Computed values

Task: estimate the DFT (r2SCAN) result for Cd2Zr3O8 (space group C2/m) (-2.4% uniaxial strain along [001]).
Answer: lattice constant a 10.81 Å, lattice constant b 6.493 Å, lattice constant c 5.406 Å, density 5.703 g/cm³, mean distance to the nearest neighbour 2.095 Å and shortest distance from O to its first shell of neighbours 2.051 Å

Task: estimate the DFT (r2SCAN) result for ZrFe4Au (space group F-43m) (-1.5% biaxial strain in the (001) plane).
Answer: volume 13.9 Å³/atom

Q: What does PET-OMAD-S (machine-learned potential) give for Nb4Zr2C3 (space group P-3m1) (remark: without LO-TO splitting)?
A: The top optical phonon is 613 cm-1.

Q: What does M06-SX give for FeK2GeTe4 (space group I-42m) (+1% uniaxial strain along [001], other dimensions held) (remark: doubtful: the cell isn't fully relaxed)?
A: The largest spin moment on one atom is 3.647 μB, the energy relative to the unstrained cell is 0.907 meV/atom and the uniaxial stress, positive in tension is 0.710 GPa.

Task: estimate the MACE-MPA-0 (machine-learned potential) result for Cs2SrMnI2Br4 (space group I4/mmm).
Answer: volume 40.7 Å³/atom

Q: What does HSE03 give for AlTiBiLaO6 (space group R3)?
A: The volume is 11.7 Å³/atom.

Task: estimate the hybrid DFT (HSE06) result for AlZn2PdGd (space group Imm2).
Answer: computed band gap 0.00 eV

Task: estimate the DFT (PBEsol) result for Sr2NiCuSb2 (space group P-6m2) (remark: without LO-TO splitting).
Answer: top optical phonon 215 cm-1

Q: What does DFT (r2SCAN) give for Al3Ag5 (space group P4/mmm)?
A: The density of states within about 0.2 eV of the Fermi level is 0.249 states/eV per atom.

Task: estimate the DFT (PBEsol) result for Pb4SiGe5 (space group Cm).
Answer: volume 28.9 Å³/atom

Q: What does DD-RSH-CAM give for WSrBa2O6 (space group C2/m)?
A: The computed band gap is 5.65 eV.

Q: What does hybrid DFT (HSE06) give for AlPt6Ta (space group P4/mmm)?
A: The volume is 15.1 Å³/atom.